First-principles data

[RPBE + transition-state theory with r²SCAN vibrations] Zr2Si in I4/mcm, stoichiometric crystal (remark: the same calculation in r2SCAN missed its lab check on diffusion in compounds; a lower path may exist): Arrhenius activation energy of the c-axis mass-transport diffusion coefficient of Si (not the tracer coefficient) at 300 °C = 3.82 eV, lg D of Si parallel to c at 100 °C, mass-transport diffusivity rather than tracer diffusivity, D in cm² s⁻¹ = -51.8, lg D of Si parallel to c at 300 °C, mass-transport diffusivity rather than tracer diffusivity, D in cm² s⁻¹ = -33.8, lg D of Si parallel to c at 400 °C, mass-transport diffusivity rather than tracer diffusivity, D in cm² s⁻¹ = -28.8
[RPBE + transition-state theory with r²SCAN vibrations] YSi in Cmcm, stoichiometric crystal (remark: the same calculation in r2SCAN missed its lab check on diffusion in compounds; a lower path may exist): Arrhenius activation energy of the c-axis mass-transport diffusion coefficient of Si (not the tracer coefficient) at 300 °C = 2.75 eV, lg D of Si parallel to c at 100 °C, mass-transport diffusivity rather than tracer diffusivity, D in cm² s⁻¹ = -38.2, lg D of Si parallel to c at 300 °C, mass-transport diffusivity rather than tracer diffusivity, D in cm² s⁻¹ = -25.3, lg D of Si parallel to c at 400 °C, mass-transport diffusivity rather than tracer diffusivity, D in cm² s⁻¹ = -21.7
[PBEsol + transition-state theory with r²SCAN vibrations] IrSi in Pnma, 0.2 at.% excess Si (remark: the same calculation in r2SCAN missed its lab check on diffusion in compounds; the perfect crystal would probably distort at 0 K; the crystal distorts easily, so it may depend on the cell; may not be converged with the cell's size; a lower path may exist): Arrhenius activation energy of the c-axis mass-transport diffusion coefficient of Si (not the tracer coefficient) at 300 °C = 1.89 eV, lg D of Si parallel to c at 100 °C, mass-transport diffusivity rather than tracer diffusivity, D in cm² s⁻¹ = -29.5, lg D of Si parallel to c at 300 °C, mass-transport diffusivity rather than tracer diffusivity, D in cm² s⁻¹ = -20.6, lg D of Si parallel to c at 400 °C, mass-transport diffusivity rather than tracer diffusivity, D in cm² s⁻¹ = -18.2
[RPBE + transition-state theory with r²SCAN vibrations] Ni2Si in Pnma, 0.2 at.% excess Si (remark: the same calculation in r2SCAN missed its lab check on diffusion in compounds; a lower path may exist): -d ln D/d(1/k_BT) at 300 °C, D being the net-transport (not tracer) diffusivity of Si along a = 0.94 eV, base-10 logarithm of the net-transport diffusion coefficient of silicon along [100], as distinct from its tracer value, in cm²/s at 100 °C = -20.9, base-10 logarithm of the net-transport diffusion coefficient of silicon along [100], as distinct from its tracer value, in cm²/s at 300 °C = -15.9, base-10 logarithm of the net-transport diffusion coefficient of silicon along [100], as distinct from its tracer value, in cm²/s at 400 °C = -14.7
[PBEsol + transition-state theory with r²SCAN vibrations] NiSi in Pnma, 0.2 at.% excess Si (remark: the same calculation in r2SCAN missed its lab check on diffusion in compounds; a lower path may exist): -d ln D/d(1/k_BT) at 300 °C, D being the net-transport (not tracer) diffusivity of Si along a = 2.14 eV, base-10 logarithm of the net-transport diffusion coefficient of silicon along [100], as distinct from its tracer value, in cm²/s at 100 °C = -34.0, base-10 logarithm of the net-transport diffusion coefficient of silicon along [100], as distinct from its tracer value, in cm²/s at 300 °C = -23.7, base-10 logarithm of the net-transport diffusion coefficient of silicon along [100], as distinct from its tracer value, in cm²/s at 400 °C = -20.9
[RPBE + transition-state theory with r²SCAN vibrations] Ni3Si in Pm-3m, 0.2 at.% excess Si (remark: the same calculation in r2SCAN missed its lab check on diffusion in compounds; uses lower magnetic states in which it wasn't relaxed): activation energy for net-transport (not tracer) diffusion of Si at 300 °C = 1.90 eV, log10 D_Si (cm²/s) at 100 °C, net transport, not tracer = -29.2, log10 D_Si (cm²/s) at 300 °C, net transport, not tracer = -20.2, log10 D_Si (cm²/s) at 400 °C, net transport, not tracer = -17.7
[r²SCAN + transition-state theory with r²SCAN vibrations] ZrSi2 in Cmcm, 0.2 at.% excess Si (remark: this method missed its lab check on diffusion in compounds; a lower path may exist): -d ln D/d(1/k_BT) at 300 °C, D being the net-transport (not tracer) diffusivity of Si along b = 3.26 eV, log₁₀(D_b / cm² s⁻¹) for net Si transport at 100 °C (non-tracer) = -43.2, log₁₀(D_b / cm² s⁻¹) for net Si transport at 300 °C (non-tracer) = -27.9, log₁₀(D_b / cm² s⁻¹) for net Si transport at 400 °C (non-tracer) = -23.6, D_0 of Si for net transport (not tracer), ∥ b = 7 cm²/s, activation volume of the non-tracer, net-transport diffusivity of Si in the [010] direction = 1.28 atomic volumes
[PBEsol + transition-state theory with r²SCAN vibrations] Rh2Si in Pnma, stoichiometric crystal (remark: the same calculation in r2SCAN missed its lab check on diffusion in compounds; a lower path may exist): -d ln D/d(1/k_BT) at 300 °C, D being the net-transport (not tracer) diffusivity of Si along a = 4.48 eV, base-10 logarithm of the net-transport diffusion coefficient of silicon along [100], as distinct from its tracer value, in cm²/s at 100 °C = -60.0, base-10 logarithm of the net-transport diffusion coefficient of silicon along [100], as distinct from its tracer value, in cm²/s at 300 °C = -39.0, base-10 logarithm of the net-transport diffusion coefficient of silicon along [100], as distinct from its tracer value, in cm²/s at 400 °C = -33.1